Calculated properties

When ZnF2 adsorbed on the Rh(111) surface is calculated with detailed balance with unit sticking on r2SCAN+rVV10//rev-vdW-DF2 (remark: the same calculation in rev-vdW-DF2 missed its lab check on binding energies; some starts fell apart, so it may be short-lived; the slab's lower magnetic state isn't used), the lg(k_des/s⁻¹) at T = 200 °C is -2.8, the lg(k_des/s⁻¹) at T = 300 °C is 0.2 and the lg(k_des/s⁻¹) at T = 400 °C is 2.3.
We ran detailed balance with unit sticking on rev-vdW-DF2 on adsorbed TiBr4 on N/Ti-terminated TiN(100) (remark: this method missed its lab check on binding energies) and found that its lg(k_des/s⁻¹) at T = 200 °C is -21.4, its lg(k_des/s⁻¹) at T = 300 °C is -14.6 and its lg(k_des/s⁻¹) at T = 400 °C is -9.8.